Relaxed structures from a DFT study of an Al vacancy near the interface of pseudomorphic Al0.25Ga0.75N on GaN(0001)

They can include metastable forms and reference structures, such as a clean host or a free molecule. Learned potentials proposed many of the starting structures, and made any amorphous part.

A periodic cell (Al19Ga140N160, charge -3), relaxed in HSE06:
319
Lattice="12.7344 0 0 0 11.0283 0 0 0 25.7721" pbc="T T T"
N 0 1.839 0.701
N 3.182 1.837 0.651
N 6.365 1.839 0.701
N 9.55 1.838 0.666
N 1.59 4.593 0.7
N 4.775 4.593 0.7
N 7.956 4.594 0.711
N 11.143 4.594 0.711
N 3.182 7.354 0.709
N 6.367 7.352 0.665
N 9.55 7.354 0.711
N 12.732 7.352 0.665
N 1.592 10.109 0.7
N 4.773 10.109 0.7
N 7.961 10.107 0.71
N 11.139 10.107 0.71
Ga 1.597 0.922 1.322
Ga 4.768 0.922 1.322
Ga 7.96 0.922 1.328
Ga 11.139 0.922 1.328
Ga 0.001 3.674 1.337
Ga 3.182 3.668 1.322
Ga 6.363 3.674 1.337
Ga 9.55 3.671 1.333
Ga 1.586 6.433 1.327
Ga 4.778 6.433 1.327
Ga 7.953 6.436 1.333
Ga 11.146 6.436 1.333
Ga 0.001 9.186 1.328
Ga 3.182 9.192 1.336
Ga 6.364 9.186 1.328
Ga 9.55 9.19 1.347
N 1.593 0.92 3.28
N 4.772 0.92 3.28
N 7.959 0.92 3.285
N 11.14 0.92 3.285
N -0.001 3.676 3.29
N 3.182 3.673 3.279
N 6.366 3.676 3.29
N 9.549 3.674 3.287
N 1.588 6.433 3.283
N 4.777 6.433 3.283
N 7.956 6.435 3.288
N 11.143 6.435 3.288
N -0.001 9.188 3.284
N 3.182 9.191 3.289
N 6.365 9.188 3.284
N 9.549 9.19 3.297
Ga 0 1.836 3.928
Ga 3.182 1.838 3.929
Ga 6.364 1.836 3.928
Ga 9.55 1.837 3.933
Ga 1.593 4.594 3.927
Ga 4.772 4.594 3.927
Ga 7.958 4.595 3.93
Ga 11.141 4.595 3.93
Ga 0 7.352 3.933
Ga 3.182 7.351 3.925
Ga 6.365 7.352 3.933
Ga 9.55 7.351 3.934
Ga 1.591 10.11 3.928
Ga 4.774 10.11 3.928
Ga 7.956 10.11 3.93
Ga 11.143 10.11 3.93
N -0.001 1.837 5.875
N 3.183 1.837 5.874
N 6.366 1.837 5.875
N 9.55 1.838 5.88
N 1.592 4.595 5.875
N 4.773 4.595 5.875
N 7.959 4.596 5.878
N 11.14 4.596 5.878
N 3.183 7.351 5.873
N 6.366 7.352 5.88
N 9.55 7.352 5.884
N 12.733 7.352 5.88
N 1.59 10.109 5.875
N 4.775 10.109 5.875
N 7.958 10.109 5.879
N 11.141 10.109 5.879
Ga 1.592 0.919 6.531
Ga 4.772 0.919 6.531
Ga 7.956 0.919 6.531
Ga 11.143 0.919 6.531
Ga 0 3.676 6.527
Ga 3.182 3.674 6.531
Ga 6.365 3.676 6.527
Ga 9.55 3.676 6.531
Ga 1.592 6.432 6.53
Ga 4.772 6.432 6.53
Ga 7.957 6.433 6.533
Ga 11.142 6.433 6.533
Ga 0 9.191 6.531
Ga 3.182 9.188 6.528
Ga 6.365 9.191 6.531
Ga 9.55 9.192 6.535
N 1.592 0.918 8.468
N 4.773 0.918 8.468
N 7.958 0.918 8.471
N 11.14 0.918 8.471
N 3.182 3.674 8.467
N 6.368 3.677 8.466
N 9.549 3.676 8.475
N 12.731 3.677 8.466
N 1.591 6.434 8.47
N 4.774 6.434 8.47
N 7.958 6.433 8.477
N 11.141 6.433 8.477
N 3.182 9.185 8.467
N 6.368 9.19 8.472
N 9.549 9.191 8.482
N 12.731 9.19 8.472
Ga 0.003 1.837 9.132
Ga 6.362 1.837 9.132
Ga 9.55 1.836 9.131
Ga 1.593 4.593 9.132
Ga 4.772 4.593 9.132
Ga 7.956 4.593 9.132
Ga 11.143 4.593 9.132
Ga 3.182 7.35 9.136
Ga 0.003 7.353 9.132
Ga 6.362 7.353 9.132
Ga 9.55 7.352 9.133
Ga 1.593 10.11 9.133
Ga 4.772 10.11 9.133
Ga 7.953 10.112 9.136
Ga 11.146 10.112 9.136
Ga 3.182 1.837 9.15
N 3.183 1.837 11.07
N 6.371 1.843 11.056
N 9.55 1.838 11.068
N 12.728 1.843 11.056
N 1.582 4.596 11.056
N 4.783 4.596 11.056
N 7.964 4.599 11.075
N 11.135 4.599 11.075
N 3.183 7.339 11.076
N 6.368 7.352 11.068
N 9.55 7.354 11.079
N 12.732 7.352 11.068
N 1.593 10.098 11.057
N 4.772 10.098 11.057
N 7.953 10.114 11.078
N 11.146 10.114 11.078
Ga 7.946 0.93 11.739
Ga 11.153 0.93 11.739
Ga 0.008 3.671 11.715
Ga 6.357 3.671 11.715
Ga 9.55 3.671 11.726
Ga 1.59 6.419 11.74
Ga 4.775 6.419 11.74
Ga 7.952 6.435 11.727
Ga 11.147 6.436 11.727
Ga 0.011 9.195 11.74
Ga 3.182 9.19 11.718
Ga 6.353 9.195 11.74
Ga 9.55 9.2 11.719
Ga 1.604 0.923 11.786
Ga 4.761 0.923 11.786
Ga 3.182 3.662 11.785
N 1.425 0.818 13.626
N 4.939 0.818 13.626
N 3.182 3.87 13.626
N 8.023 0.946 13.684
N 11.076 0.946 13.683
N 9.549 3.645 13.682
N 6.375 3.682 13.655
N 12.723 3.682 13.655
N 7.94 6.44 13.682
N 11.159 6.441 13.682
N 1.53 6.484 13.684
N 4.834 6.484 13.684
N 6.399 9.121 13.684
N 12.699 9.122 13.684
N 3.182 9.176 13.655
N 9.549 9.191 13.661
Ga 0.028 1.825 14.283
Ga 6.337 1.825 14.283
Al 9.55 1.841 14.285
Ga 1.613 4.584 14.283
Ga 4.752 4.584 14.283
Ga 7.95 4.585 14.295
Ga 11.149 4.585 14.295
Ga 3.182 7.345 14.283
Al 6.38 7.351 14.284
Ga 9.55 7.358 14.293
Al 12.719 7.351 14.284
Ga 1.591 10.128 14.281
Ga 4.774 10.128 14.28
Ga 7.95 10.124 14.284
Ga 11.149 10.124 14.284
N 9.55 1.844 16.187
N 6.379 7.349 16.187
N 12.721 7.349 16.187
N 6.381 1.878 16.257
N 12.718 1.878 16.257
N 1.546 4.59 16.257
N 4.818 4.59 16.257
N 7.93 4.577 16.262
N 11.169 4.577 16.262
N 3.183 7.383 16.257
N 9.55 7.388 16.259
N 1.614 10.072 16.256
N 4.75 10.071 16.256
N 7.991 10.095 16.256
N 11.108 10.095 16.256
Ga 1.576 0.907 16.839
Ga 4.789 0.907 16.839
Ga 7.962 0.929 16.846
Ga 11.137 0.929 16.846
N 3.183 1.838 16.826
Al 0.007 3.671 16.846
Ga 3.182 3.695 16.839
Al 6.357 3.671 16.846
Ga 1.581 6.436 16.844
Ga 4.784 6.436 16.844
Ga -0.001 9.182 16.845
Al 3.182 9.193 16.841
Ga 6.365 9.182 16.845
Al 9.55 9.195 16.842
Ga 9.549 3.667 16.852
Ga 7.952 6.433 16.851
Ga 11.147 6.434 16.851
N 9.549 9.187 18.746
N 8.005 0.937 18.819
N 11.094 0.937 18.819
N 9.549 3.638 18.822
N 6.368 3.677 18.754
N 12.73 3.677 18.753
N 7.931 6.447 18.821
N 11.168 6.447 18.821
N 1.548 6.469 18.818
N 4.817 6.469 18.818
N 6.382 9.14 18.817
N 12.716 9.141 18.817
N 3.182 9.19 18.75
N 1.536 0.887 18.852
N 4.828 0.886 18.852
N 3.182 3.739 18.852
Al 3.183 1.837 19.089
Ga 6.379 1.84 19.416
Al 9.55 1.836 19.41
Ga 12.721 1.84 19.416
Ga 1.581 4.608 19.415
Ga 4.783 4.608 19.415
Ga 7.949 4.587 19.407
Ga 11.149 4.587 19.407
Ga 3.182 7.361 19.399
Al 6.373 7.353 19.408
Ga 9.55 7.36 19.406
Al 12.726 7.353 19.408
Ga 1.585 10.094 19.414
Ga 4.78 10.093 19.414
Ga 7.965 10.108 19.402
Ga 11.135 10.108 19.402
N 3.183 1.837 21.204
N 9.55 1.838 21.31
N 6.371 7.352 21.309
N 12.729 7.352 21.309
N 6.378 1.881 21.388
N 12.721 1.881 21.388
N 1.546 4.583 21.387
N 4.819 4.583 21.387
N 7.93 4.578 21.379
N 11.169 4.578 21.379
N 3.183 7.384 21.375
N 9.55 7.391 21.377
N 1.621 10.076 21.386
N 4.743 10.075 21.386
N 7.992 10.091 21.376
N 11.107 10.091 21.376
Ga 1.623 0.936 21.907
Ga 4.742 0.936 21.907
Ga 3.182 3.639 21.907
Ga 7.963 0.923 21.968
Ga 11.136 0.923 21.968
Al 6.368 3.677 21.971
Ga 9.549 3.667 21.967
Al 12.73 3.677 21.971
Ga 1.584 6.436 21.966
Ga 4.781 6.436 21.966
Ga 7.951 6.437 21.966
Ga 11.148 6.437 21.966
Al 3.182 9.185 21.968
Ga 6.366 9.183 21.967
Al 9.549 9.192 21.968
Ga 12.733 9.183 21.967
N 1.628 0.94 23.904
N 4.737 0.94 23.904
N 7.994 0.937 23.934
N 11.105 0.937 23.934
N 3.182 3.633 23.904
N 9.549 3.636 23.934
N 6.369 3.677 23.871
N 12.729 3.678 23.871
N 1.556 6.455 23.933
N 4.809 6.455 23.933
N 7.924 6.453 23.933
N 11.175 6.453 23.933
N 6.369 9.149 23.933
N 12.73 9.149 23.933
N 3.182 9.187 23.869
N 9.549 9.189 23.869
Ga 0.006 1.839 24.509
Al 3.182 1.838 24.511
Ga 6.359 1.839 24.509
Al 9.55 1.837 24.536
Ga 1.593 4.588 24.508
Ga 4.771 4.588 24.508
Ga 7.953 4.592 24.526
Ga 11.146 4.592 24.526
Al -0.001 7.352 24.535
Ga 3.182 7.357 24.524
Al 6.365 7.352 24.535
Ga 9.55 7.357 24.525
Ga 1.595 10.114 24.508
Ga 4.769 10.114 24.508
Ga 7.962 10.106 24.525
Ga 11.137 10.106 24.525

A periodic cell (Al39Ga280N320, charge +4, net moment 1 μB), relaxed in HSE06:
639
Lattice="12.7344 11.0283 0 -12.7344 11.0283 0 0 0 25.7721" pbc="T T T"
N 0 1.84 0.718
N -4.778 4.593 0.715
N -1.589 4.592 0.716
N 1.59 4.591 0.718
N 4.774 4.592 0.718
N 0 7.35 0.67
N -6.369 7.352 0.671
N -3.185 7.353 0.714
N 3.182 7.352 0.715
N 6.364 7.35 0.67
N -11.142 10.11 0.718
N -7.963 10.109 0.717
N -4.775 10.108 0.716
N -1.595 10.107 0.713
N 1.592 10.107 0.712
N 4.772 10.107 0.713
N 7.96 10.107 0.715
N 11.14 10.108 0.716
N -9.552 12.866 0.676
N -6.37 12.868 0.717
N -3.185 12.866 0.669
N -0.001 12.868 0.712
N 3.182 12.866 0.668
N 6.366 12.868 0.714
N 9.55 12.865 0.671
N -4.78 15.621 0.715
N -1.591 15.623 0.714
N 1.589 15.623 0.714
N 4.776 15.622 0.714
N -3.185 18.382 0.716
N -0.001 18.381 0.671
N 3.182 18.383 0.716
Ga -3.185 3.669 1.337
Ga 3.182 3.67 1.344
Ga -4.782 6.435 1.337
Ga -1.588 6.435 1.336
Ga 1.586 6.435 1.339
Ga 4.779 6.436 1.339
Ga -6.368 9.183 1.338
Ga -3.183 9.189 1.349
Ga -0.001 9.185 1.335
Ga 3.182 9.191 1.347
Ga 6.365 9.185 1.336
Ga -11.139 11.949 1.343
Ga -7.965 11.949 1.342
Ga -4.77 11.95 1.336
Ga -1.596 11.95 1.335
Ga 7.962 11.95 1.337
Ga 11.136 11.949 1.339
Ga 1.596 11.951 1.334
Ga 4.769 11.95 1.335
Ga -3.183 14.699 1.335
Ga 0 14.704 1.348
Ga 3.182 14.698 1.335
Ga 6.365 14.704 1.349
Ga -4.781 17.465 1.336
Ga -1.587 17.464 1.338
Ga 1.585 17.464 1.338
Ga 4.778 17.463 1.337
Ga -0.002 20.212 1.339
Ga -0.001 3.675 1.354
Ga -9.553 9.189 1.352
Ga 9.55 9.19 1.351
Ga -6.368 14.704 1.353
N -3.183 3.675 3.296
N 0.002 3.678 3.311
N 3.184 3.675 3.307
N -4.777 6.435 3.294
N -1.59 6.435 3.295
N 1.59 6.433 3.301
N 4.778 6.434 3.3
N -9.551 9.192 3.305
N -6.367 9.189 3.295
N -3.183 9.191 3.301
N 0.001 9.189 3.292
N 3.184 9.192 3.3
N 6.368 9.191 3.293
N 9.553 9.193 3.305
N -7.962 11.95 3.304
N -4.772 11.95 3.294
N -1.592 11.95 3.292
N 11.142 11.949 3.298
N -11.139 11.951 3.304
N 1.595 11.95 3.291
N 4.774 11.95 3.292
N 7.962 11.95 3.295
N -6.367 14.707 3.309
N -3.181 14.705 3.293
N 0.001 14.707 3.3
N 3.184 14.704 3.292
N 6.367 14.706 3.301
N -4.775 17.466 3.294
N -1.588 17.466 3.295
N 1.59 17.465 3.296
N 4.776 17.464 3.295
N 0.001 20.219 3.298
Ga -0.002 1.837 3.928
Ga -4.776 4.596 3.925
Ga -1.595 4.598 3.925
Ga 1.592 4.597 3.933
Ga 4.776 4.598 3.93
Ga -6.368 7.351 3.928
Ga -3.185 7.352 3.924
Ga -0.002 7.356 3.926
Ga 3.184 7.357 3.922
Ga 6.371 7.357 3.926
Ga -11.143 10.108 3.929
Ga -7.958 10.107 3.927
Ga -4.775 10.11 3.923
Ga -1.59 10.112 3.923
Ga 1.591 10.114 3.922
Ga 4.777 10.114 3.923
Ga 7.96 10.113 3.925
Ga 11.145 10.111 3.931
Ga -9.55 12.867 3.937
Ga -6.363 12.865 3.923
Ga -3.179 12.869 3.925
Ga 0.002 12.868 3.923
Ga 3.184 12.869 3.927
Ga 6.367 12.867 3.924
Ga 9.551 12.867 3.931
Ga -4.769 15.628 3.921
Ga -1.589 15.627 3.924
Ga 1.594 15.626 3.925
Ga 4.774 15.625 3.925
Ga -3.18 18.383 3.926
Ga 0.002 18.383 3.933
Ga 3.184 18.379 3.928
N 0.001 1.839 5.894
N -4.774 4.597 5.885
N -1.592 4.598 5.89
N 1.594 4.597 5.91
N 4.776 4.599 5.905
N -6.366 7.353 5.887
N -3.183 7.354 5.885
N -0.001 7.357 5.887
N 3.185 7.359 5.886
N 6.373 7.359 5.887
N -11.141 10.112 5.893
N -7.958 10.108 5.891
N -4.773 10.111 5.883
N -1.59 10.114 5.883
N 1.593 10.114 5.883
N 4.778 10.114 5.884
N 7.963 10.114 5.886
N 11.149 10.114 5.895
N -9.548 12.871 5.912
N -6.36 12.867 5.887
N -3.178 12.871 5.884
N 0.004 12.871 5.883
N 3.186 12.871 5.885
N 6.369 12.87 5.884
N 9.555 12.868 5.892
N -4.767 15.63 5.884
N -1.586 15.63 5.885
N 1.595 15.629 5.885
N 4.776 15.628 5.885
N -3.178 18.386 5.887
N 0.004 18.388 5.893
N 3.185 18.385 5.89
Ga -3.188 3.679 6.513
Ga -0.01 3.675 6.509
Ga 3.187 3.681 6.517
Ga -4.774 6.434 6.511
Ga -1.594 6.438 6.511
Ga 1.591 6.449 6.503
Ga 4.781 6.451 6.5
Ga -9.552 9.19 6.519
Ga -6.36 9.188 6.509
Ga -3.179 9.192 6.51
Ga 0.001 9.2 6.51
Ga 3.186 9.203 6.509
Ga 6.371 9.201 6.51
Ga 9.554 9.195 6.515
Ga -11.149 11.943 6.51
Ga -7.945 11.941 6.503
Ga -4.762 11.946 6.505
Ga 11.141 11.949 6.521
Ga -1.584 11.952 6.509
Ga 1.595 11.954 6.511
Ga 4.777 11.954 6.511
Ga 7.958 11.952 6.513
Ga -6.35 14.707 6.496
Ga -3.173 14.709 6.509
Ga 0.006 14.709 6.512
Ga 3.185 14.709 6.513
Ga 6.366 14.708 6.512
Ga -4.767 17.469 6.51
Ga -1.587 17.466 6.515
Ga 1.595 17.463 6.518
Ga 4.776 17.463 6.515
Ga 0.004 20.221 6.524
N -3.186 3.679 8.477
N -0.011 3.673 8.489
N 3.19 3.682 8.544
N -4.772 6.435 8.474
N -1.59 6.438 8.477
N 1.591 6.452 8.475
N 4.783 6.456 8.472
N -9.555 9.199 8.492
N -6.357 9.188 8.473
N -3.178 9.193 8.475
N 0.003 9.2 8.473
N 3.187 9.199 8.476
N 6.372 9.203 8.474
N 9.557 9.198 8.481
N -11.146 11.947 8.488
N -7.939 11.941 8.477
N -4.76 11.948 8.469
N -1.583 11.953 8.471
N 1.596 11.954 8.472
N 4.778 11.954 8.473
N 7.962 11.954 8.476
N 11.15 11.954 8.492
N -6.344 14.709 8.47
N -3.171 14.711 8.473
N 0.007 14.711 8.475
N 3.186 14.71 8.473
N 6.366 14.709 8.476
N -4.768 17.471 8.475
N -1.584 17.471 8.479
N 1.595 17.468 8.481
N 4.775 17.467 8.477
N 0.01 20.23 8.495
Ga 1.551 4.628 9.046
Ga 4.829 4.63 9.037
Ga -9.54 12.822 9.041
Ga 0 1.835 9.116
Ga -4.781 4.599 9.1
Ga -1.611 4.605 9.099
Ga -6.364 7.348 9.099
Ga -3.187 7.357 9.1
Ga -0.011 7.372 9.095
Ga 3.187 7.372 9.093
Ga 6.385 7.374 9.094
Ga -11.141 10.113 9.129
Ga -7.946 10.09 9.092
Ga -4.768 10.11 9.097
Ga -1.589 10.119 9.098
Ga 1.593 10.123 9.099
Ga 4.78 10.123 9.1
Ga 7.964 10.12 9.101
Ga 11.146 10.112 9.11
Ga -6.339 12.867 9.079
Ga -3.168 12.872 9.093
Ga 0.008 12.873 9.1
Ga 3.187 12.874 9.099
Ga 6.367 12.872 9.101
Ga 9.548 12.871 9.101
Ga -4.747 15.637 9.094
Ga -1.578 15.632 9.1
Ga 1.598 15.629 9.104
Ga 4.773 15.627 9.103
Ga -3.173 18.389 9.103
Ga 0.007 18.385 9.109
Ga 3.185 18.379 9.109
N -6.34 12.876 11.047
N 0.025 1.839 11.112
N -4.777 4.598 11.064
N -1.6 4.603 11.07
N 1.578 4.611 11.079
N 4.808 4.619 11.067
N -6.365 7.351 11.061
N -3.185 7.354 11.066
N -0.002 7.359 11.062
N 3.186 7.355 11.068
N 6.377 7.364 11.061
N -7.949 10.102 11.058
N -4.773 10.115 11.066
N -1.589 10.118 11.062
N 1.593 10.117 11.064
N 4.779 10.117 11.065
N 7.964 10.118 11.066
N 11.153 10.117 11.078
N -11.131 10.16 11.129
N -9.522 12.858 11.079
N -3.17 12.875 11.056
N 0.008 12.872 11.063
N 3.186 12.873 11.059
N 6.368 12.868 11.065
N 9.557 12.87 11.065
N -4.758 15.636 11.064
N -1.582 15.638 11.065
N 1.599 15.635 11.068
N 4.772 15.631 11.066
N -3.176 18.387 11.069
N 0.01 18.402 11.073
N 3.184 18.392 11.076
Ga 3.198 3.691 11.225
Ga -7.913 11.936 11.634
Ga -3.2 3.675 11.691
Ga -0.029 3.681 11.673
Ga -4.777 6.432 11.695
Ga -1.598 6.446 11.692
Ga 1.587 6.469 11.675
Ga 4.788 6.472 11.67
Ga -9.542 9.192 11.696
Ga -6.353 9.178 11.69
Ga -3.177 9.194 11.683
Ga 0.001 9.208 11.69
Ga 3.185 9.212 11.684
Ga 6.372 9.21 11.691
Ga 9.552 9.197 11.689
Ga -4.743 11.948 11.685
Ga 11.132 11.946 11.695
Ga -11.108 11.992 11.735
Ga -1.578 11.956 11.693
Ga 1.599 11.959 11.696
Ga 4.773 11.959 11.697
Ga 7.956 11.954 11.696
Ga -6.328 14.702 11.653
Ga -3.159 14.709 11.685
Ga 0.011 14.711 11.686
Ga 3.184 14.707 11.7
Ga 6.36 14.707 11.686
Ga -4.763 17.476 11.691
Ga -1.58 17.473 11.698
Ga 1.593 17.466 11.704
Ga 4.778 17.463 11.699
Ga 0.005 20.229 11.713
N -0.048 3.676 13.637
N -3.176 9.193 13.638
N 3.182 9.189 13.639
N 9.549 9.195 13.643
N -7.701 11.803 13.566
N -6.339 14.695 13.622
N 0.007 14.709 13.638
N 6.356 14.703 13.638
N -3.208 3.633 13.66
N -4.801 6.442 13.662
N -1.564 6.458 13.665
N 1.556 6.474 13.654
N 4.805 6.477 13.651
N -6.344 9.132 13.663
N -9.552 9.201 13.659
N 0 9.179 13.656
N 6.366 9.177 13.657
N -4.706 11.965 13.659
N -1.606 11.971 13.658
N 1.627 11.969 13.661
N 4.739 11.967 13.661
N 7.977 11.965 13.66
N 11.097 11.959 13.667
N -3.16 14.672 13.655
N 3.18 14.673 13.664
N -4.808 17.483 13.664
N -1.559 17.491 13.665
N 1.561 17.487 13.67
N 4.803 17.48 13.666
N 0.014 20.216 13.684
N -11.042 12.068 13.85
Ga -0.141 1.883 14.347
Ga -4.805 4.59 14.283
Ga -1.69 4.622 14.289
Al -6.362 7.326 14.264
Ga -3.199 7.364 14.282
Al -0.042 7.414 14.267
Ga 3.179 7.386 14.3
Al 6.403 7.411 14.265
Ga -7.94 10.025 14.29
Ga -4.759 10.102 14.274
Ga -1.594 10.126 14.279
Ga 1.594 10.127 14.282
Ga 4.77 10.125 14.282
Ga 7.961 10.121 14.284
Ga 11.129 10.099 14.298
Ga -6.282 12.878 14.29
Al -3.147 12.871 14.261
Ga 0.013 12.875 14.28
Al 3.182 12.873 14.268
Ga 6.353 12.87 14.282
Al 9.513 12.864 14.272
Ga -4.693 15.64 14.281
Ga -1.565 15.632 14.281
Ga 1.594 15.623 14.284
Ga 4.768 15.618 14.283
Ga -3.173 18.391 14.285
Al 0.002 18.381 14.273
Ga 3.183 18.361 14.29
Ga 1.23 4.793 14.395
Ga 5.129 4.793 14.38
Ga -11.127 10.051 14.356
N -10.198 12.979 14.469
N -10.021 12.935 15.717
N -4.817 4.572 16.238
N -1.582 4.581 16.236
N 1.515 4.597 16.238
N 4.797 4.556 16.212
N -6.371 7.333 16.16
N 6.354 7.34 16.155
N -3.192 7.386 16.237
N -0.011 7.355 16.156
N 3.174 7.384 16.241
N -7.999 10.066 16.239
N -4.75 10.089 16.236
N -1.628 10.095 16.235
N 1.616 10.09 16.236
N 4.738 10.088 16.236
N 7.978 10.086 16.238
N 11.097 10.082 16.249
N -6.361 12.9 16.233
N -3.174 12.871 16.157
N 0.001 12.902 16.236
N 3.178 12.864 16.162
N 6.353 12.898 16.237
N 9.521 12.863 16.163
N -4.819 15.596 16.229
N -1.567 15.602 16.236
N 1.558 15.604 16.239
N 4.798 15.601 16.238
N -3.194 18.407 16.239
N -0.011 18.366 16.165
N 3.181 18.409 16.244
N -0.081 1.875 16.262
N -11.135 10.039 16.279
Ga 3.148 3.724 16.773
Al -3.178 9.185 16.846
Al 3.177 9.208 16.849
Ga 1.599 11.955 16.85
Al 0 14.702 16.845
Al 6.354 14.698 16.847
Ga -3.213 3.66 16.86
Al -0.064 3.668 16.887
Ga -4.783 6.421 16.854
Ga -1.602 6.445 16.857
Ga 1.565 6.495 16.885
Ga 4.772 6.482 16.878
Ga -6.329 9.121 16.86
Al -9.564 9.154 16.881
Ga -0.007 9.198 16.853
Ga 6.357 9.189 16.854
Al 9.53 9.178 16.851
Ga -11.301 11.85 16.859
Ga -4.698 11.933 16.86
Ga 7.936 11.946 16.855
Ga 11.055 11.926 16.878
Ga -1.582 11.952 16.852
Ga 4.757 11.953 16.85
Al -6.345 14.691 16.875
Ga -3.173 14.696 16.855
Ga 3.177 14.691 16.85
Ga 4.776 17.447 16.856
Ga -4.785 17.465 16.854
Ga -1.594 17.453 16.854
Ga 1.577 17.452 16.855
Ga -0.046 20.163 16.876
Ga -7.68 11.767 16.95
N 3.173 3.603 18.701
N -0.013 3.671 18.745
N -3.189 9.187 18.732
N 3.177 9.181 18.732
N 9.539 9.183 18.736
N -6.375 14.697 18.736
N -0.007 14.7 18.733
N 6.361 14.699 18.734
N -3.191 3.632 18.805
N -4.812 6.447 18.802
N -1.565 6.448 18.802
N 1.554 6.443 18.809
N 4.796 6.436 18.802
N -6.371 9.148 18.802
N -0.005 9.146 18.8
N 6.357 9.141 18.8
N -9.555 9.181 18.751
N -11.118 11.959 18.764
N -7.992 11.954 18.789
N -4.749 11.962 18.8
N -1.629 11.962 18.8
N 1.619 11.96 18.801
N 4.736 11.959 18.801
N 7.981 11.959 18.804
N 11.095 11.957 18.815
N -3.193 14.663 18.801
N 3.177 14.662 18.802
N -4.818 17.472 18.799
N -1.568 17.475 18.803
N 1.552 17.476 18.805
N 4.803 17.475 18.805
N -0.013 20.173 18.816
Ga -0.023 1.839 19.427
Ga -4.795 4.585 19.421
Ga -1.607 4.594 19.43
Ga 1.572 4.582 19.408
Ga 4.772 4.578 19.406
Al -6.371 7.336 19.421
Al 6.365 7.348 19.42
Ga -3.192 7.357 19.42
Al -0.013 7.353 19.423
Ga 3.176 7.365 19.43
Ga -11.147 10.083 19.427
Ga -7.974 10.061 19.448
Ga -4.765 10.095 19.426
Ga -1.602 10.103 19.418
Ga 1.593 10.105 19.418
Ga 4.762 10.104 19.418
Ga 7.955 10.099 19.42
Ga 11.118 10.092 19.432
Al -9.567 12.853 19.39
Ga -6.346 12.883 19.445
Al -3.178 12.865 19.419
Ga -0.001 12.872 19.417
Al 3.178 12.862 19.413
Ga 6.356 12.87 19.419
Al 9.532 12.861 19.425
Ga -4.777 15.622 19.425
Ga -1.586 15.615 19.419
Ga 1.58 15.611 19.417
Ga 4.775 15.61 19.418
Ga -3.189 18.383 19.42
Al -0.008 18.367 19.424
Ga 3.176 18.365 19.428
N 1.562 4.564 21.349
N 4.793 4.563 21.347
N -0.004 7.345 21.301
N 6.359 7.343 21.298
N -6.372 7.35 21.301
N -9.555 12.861 21.266
N -3.19 12.862 21.299
N 3.179 12.862 21.297
N 9.545 12.862 21.304
N -0.006 18.376 21.304
N -0.002 1.868 21.364
N -4.812 4.573 21.369
N -1.564 4.572 21.371
N -3.188 7.386 21.368
N 3.179 7.383 21.369
N -11.115 10.09 21.366
N -7.995 10.088 21.376
N -4.748 10.088 21.369
N -1.628 10.086 21.366
N 1.619 10.085 21.366
N 4.738 10.085 21.367
N 7.984 10.084 21.369
N 11.103 10.086 21.375
N -6.374 12.898 21.372
N -0.005 12.9 21.366
N 6.362 12.899 21.368
N -4.816 15.599 21.367
N -1.566 15.6 21.368
N 1.554 15.601 21.367
N 4.803 15.601 21.368
N -3.191 18.412 21.368
N 3.179 18.414 21.373
Ga -3.192 3.663 21.985
Al -0.005 3.671 21.978
Ga 3.177 3.657 21.981
Ga -4.787 6.433 21.982
Ga -1.59 6.435 21.985
Ga 1.579 6.432 21.98
Ga 4.777 6.431 21.979
Al -9.559 9.182 21.987
Ga -6.366 9.173 21.989
Al -3.185 9.186 21.982
Ga -0.003 9.179 21.981
Al 3.179 9.189 21.981
Ga 6.36 9.177 21.981
Al 9.542 9.184 21.984
Ga -11.139 11.947 21.982
Ga -7.976 11.949 21.985
Ga -4.765 11.945 21.988
Ga -1.601 11.948 21.98
Ga 1.596 11.949 21.978
Ga 4.762 11.948 21.979
Ga 7.958 11.946 21.982
Ga 11.125 11.946 21.985
Al -6.374 14.703 21.981
Ga -3.187 14.692 21.983
Al -0.004 14.7 21.979
Ga 3.179 14.691 21.979
Al 6.361 14.7 21.98
Ga -4.788 17.463 21.983
Ga -1.59 17.461 21.983
Ga 1.578 17.458 21.984
Ga 4.779 17.459 21.983
Ga -0.008 20.203 21.985
N -3.186 3.634 23.933
N 3.18 3.63 23.926
N 0 3.673 23.864
N -1.56 6.45 23.932
N 1.555 6.445 23.927
N 4.805 6.445 23.927
N -4.813 6.451 23.931
N -6.371 9.15 23.934
N -0.003 9.147 23.93
N 6.363 9.146 23.93
N -9.555 9.189 23.871
N -3.187 9.188 23.868
N 3.18 9.185 23.868
N 9.547 9.187 23.87
N -11.109 11.966 23.927
N -7.999 11.966 23.928
N -4.746 11.965 23.933
N -1.63 11.964 23.929
N 1.623 11.964 23.928
N 4.738 11.963 23.929
N 7.99 11.963 23.931
N 11.107 11.965 23.933
N -6.374 14.702 23.866
N -3.189 14.663 23.93
N -0.004 14.702 23.867
N 3.18 14.663 23.929
N 6.364 14.702 23.868
N -4.814 17.478 23.931
N -1.561 17.479 23.931
N 1.554 17.479 23.932
N 4.807 17.48 23.932
N -0.002 20.178 23.932
Ga -0.003 1.841 24.539
Ga -4.784 4.59 24.538
Ga -1.59 4.589 24.538
Ga 1.584 4.589 24.54
Ga 4.775 4.589 24.541
Al -6.37 7.348 24.548
Al -0.003 7.349 24.545
Al 6.363 7.349 24.545
Ga -3.187 7.355 24.538
Ga 3.18 7.354 24.537
Ga -11.142 10.104 24.541
Ga -7.968 10.104 24.541
Ga -4.772 10.104 24.54
Ga -1.598 10.104 24.536
Ga 1.593 10.105 24.535
Ga 4.767 10.105 24.536
Ga 7.959 10.104 24.538
Ga 11.134 10.104 24.539
Ga -6.371 12.87 24.54
Al -3.185 12.865 24.546
Ga -0.002 12.87 24.535
Al 3.181 12.864 24.543
Ga 6.363 12.869 24.536
Al 9.547 12.864 24.547
Ga -4.783 15.618 24.538
Ga -1.589 15.619 24.537
Ga 1.584 15.617 24.536
Ga 4.776 15.617 24.536
Ga -3.186 18.383 24.539
Al -0.003 18.378 24.547
Ga 3.18 18.381 24.539
Al -9.555 12.864 24.552
